Calculated properties

- h-BN in P63/mmc, vacancy of N next to interstitial H, at the measured lattice, charge 0: r2SCAN meta-GGA (remark: such values missed their lab check, which had only other elements) initial-state chemical shift of the boron 1s binding energy for one atom 1.2 Å from the centre of the defect, referenced to the perfect lattice -0.41 eV, B 1s ΔBE (initial state, defective minus perfect crystal, 2-atom average at 1.8 Å from the defect center) 0.66 eV, initial-state chemical shift of the boron 1s binding energy for one atom 2.7 Å from the centre of the defect, referenced to the perfect lattice 0.07 eV, initial-state chemical shift of the boron 1s binding energy for one atom 2.8 Å from the centre of the defect, referenced to the perfect lattice 0.07 eV, initial-state chemical shift of the boron 1s binding energy for one atom 2.9 Å from the centre of the defect, referenced to the perfect lattice 0.00 eV, initial-state chemical shift of the boron 1s binding energy for one atom 3.4 Å from the centre of the defect, referenced to the perfect lattice -0.20 eV